Computed values

| Crystal | Case | Theory | Remark | Thermochemical threshold energy at 0 K [eV] |
|---|---|---|---|---|
| loss of O⁻ from MoO2I2 on gas-phase electron attachment to leave neutral MoOI2 | - | ωB97M-V//ωB97X-D3(BJ) | not checked against measurements; unsure, as CCSD(T) disagrees | 4.20 |
| gas-phase DEA channel B(NH2)3 + e⁻ → B(NH2)2⁻ + NH2 | - | CCSD(T)//ωB97X-D3(BJ) | not checked against measurements | 5.17 |
| gas-phase DEA process e⁻ + Hf(NH2) → Hf + NH2⁻ | - | B2GP-PLYP-D3(BJ)//ωB97X-D3(BJ) | not checked against measurements; an atom's spin-orbit lowering may be too small | 3.78 |
| gas-phase dissociative ionization e⁻ + HfCl3(acac) → HfCl3⁺ + acac + 2 e⁻ | acac: acetylacetonato | B2GP-PLYP-D3(BJ)//ωB97X-D3(BJ) | not checked against measurements | 13.55 |
| EI fragmentation MoCl(CO)2 + e⁻ → [CO]⁺ + MoCl(CO) + 2e⁻ (gas phase) | - | PBE0-D3(BJ)//ωB97X-D3(BJ) | not checked against measurements; a ground state's spin is unsure | 15.41 |
| the gas-phase dissociative ionization e⁻ + AlH2(vinyl) → AlH2⁺ + C2H3 + 2 e⁻ | - | r2SCAN-D4//ωB97X-D3(BJ) | not checked against measurements | 10.87 |
| gas-phase dissociative electron attachment e⁻ + Sn(tBu)(NMe2)3 → Sn(NMe2)3⁻ + tBu | - | ωB97M-V//ωB97X-D3(BJ) | not checked against measurements | -0.02 |
| gas-phase ion-pair formation e⁻ + TiCl3(NMe2) → TiCl3⁻ + NMe2⁺ + e⁻ | - | PBE0-D3(BJ)//ωB97X-D3(BJ) | not checked against measurements; a ground state's spin is unsure; the ion is taken intact, though it has a lower isomer | 9.64 |
| dissociative electron ionisation of an isolated PO2I molecule into POI⁺, atomic oxygen and 2 outgoing electrons | - | PBE0-D3(BJ)//ωB97X-D3(BJ) | not checked against measurements | 14.66 |
| the gas-phase dissociative electron attachment e⁻ + MoOCl(OH) → MoCl(OH) + O⁻ | - | r2SCAN-D4//ωB97X-D3(BJ) | not checked against measurements | 5.32 |
| gas-phase dissociative electron attachment e⁻ + AlMe2(vinyl) → AlMe(vinyl)⁻ + CH3 | - | PBE0-D3(BJ)//ωB97X-D3(BJ) | not checked against measurements | 2.50 |
| loss of Br⁻ from CF2BrCF2Br on gas-phase electron attachment to leave neutral CF2BrCF2 | parent molecule: 1,2-dibromotetrafluoroethane | CCSD(T)//ωB97X-D3(BJ) | not checked against measurements | -0.40 |